PBEsol on HSE06 geometries predicts that the mean line of the regular Ga atoms inside the amorphous InGa3Zn2O8 in a stack of a-HfO2/a-InGa3Zn2O8 stack (remark: one small model of the interface) has an atom-to-atom standard deviation σ of the Ga 2p chemical shift (initial state) of 0.29 eV.
PBEsol on HSE06 geometries predicts that the mean line of the regular Ga atoms inside the GaAs in a stack of Ga-terminated GaAs(001) capped with Al2O3 (remark: one small model of the interface) has an atom-to-atom standard deviation σ of the Ga 2p chemical shift (initial state) of 0.05 eV.